At the DFT (r2SCAN) level, the (11-20) stillwellite-type barium borophosphate surface (terminated by 2 O over BaP, 2 O and 2 B, from the bulk band edges) shows an ionization potential of 7.01 eV.
According to r2SCAN+rVV10, the (001) surface plane of selenium monosulfide (SeS) (space group P1) (terminated by half a plane of Se over Se, S and Se, from the bulk band edges) has an ionization potential of 5.35 eV.
At the hybrid DFT (HSE06) level, the (011) BaAu2GeSe4 surface (space group I222) (terminated by half a plane of Ba over Se, from the bulk band edges) shows an ionization potential of 3.82 eV.
According to hybrid DFT (HSE06), the (012) BaAu2P4 surface (space group Fddd) (terminated by Au over P, from the bulk band edges) has an ionization potential of 4.57 eV.
At the DFT (r2SCAN) level, the (110) surface of ZrSiO4 (space group I41/amd) (ending in 2 O over ZrSi, from the bulk band edges) shows an ionization potential of 8.42 eV.
At the hybrid DFT (HSE06) level, the (110) Ba2(O2)F2 surface (space group C2/m) (terminated by BaF over O, from the bulk band edges) shows an ionization potential of 3.66 eV.
According to r2SCAN+rVV10, the (001) C4H16Ga2MnN4S4 surface (space group C2/c) (terminated by half a plane of S over 2 H, from the bulk band edges) has an ionization potential of 5.48 eV.
According to hybrid DFT (HSE06), the (010) Ca2Bi2O5 surface (space group P-1) (terminated by CaBi over BiO, from the bulk band edges) has an ionization potential of 5.42 eV.
At the DFT (r2SCAN) level, the (0001) CaAl2O(BO3)2 surface (space group R-3c) (terminated by half a plane of Ca over O3B, from the bulk band edges) shows an ionization potential of 5.20 eV.
According to hybrid DFT (HSE06), the (100) brannerite-type zinc metavanadate surface (terminated by half a plane of Zn over O, from the bulk band edges) has an ionization potential of 8.41 eV.
According to hybrid DFT (HSE06), the (10-10) surface of K6Na3AlSb4 (space group P63/mmc) (ending in 4 K over 2 Na, from the bulk band edges) has an ionization potential of 2.42 eV.
According to hybrid DFT (HSE06), the (11-3) Y2CuFeO6 surface (space group P21/c) (terminated by O over 3 O, from the bulk band edges) has an ionization potential of 6.67 eV.
According to hybrid DFT (HSE06), the (001) Ba5Bi2O10 surface (space group Cc) (terminated by half a plane of O over Ba and O, from the bulk band edges) has an ionization potential of 3.81 eV.
At the hybrid DFT (HSE06) level, the (100) FeVMoO7 surface (space group P-1) (terminated by O over O and Fe, from the bulk band edges) shows an ionization potential of 8.79 eV.
At the DFT (r2SCAN) level, the (011) surface of Ba3Al2N4 (space group Pnna) (ending in half a plane of N over half a plane of Al, half a plane of N and Ba, from the bulk band edges) shows an ionization potential of 2.31 eV.
At the r2SCAN+rVV10 level, the (001) Gd(NO3)(OH)2 surface (space group P21) (terminated by O (out of NO2) over NO (out of NO2) and O, from the bulk band edges) shows an ionization potential of 8.96 eV.